First-principles data

When the reaction (O)2ZrCl2* + H2O → (O)2ZrCl(OH)* + HCl (co-reactant's ligand exchange; following O-H* + ZrCl4 → O-ZrCl3* + HCl and then O-H* + O-ZrCl3* → (O)2ZrCl2* + HCl; the grafted Zr is bonded to two O and one OH of the surface) on amorphous SiO2 with 4.1 × 10¹⁴ OH groups/cm² (1.45 nm² cell) is calculated with r2SCAN+rVV10 (remark: one patch of a glass that a learned potential made), the energy of the slab's highest occupied state with respect to vacuum prior to reaction is -8.46 eV, the position of the initial slab's lowest empty electronic state relative to E_vac is -2.91 eV and the change in outward dipole moment per cell from the initial surface to the transition state is -0.15 e Å.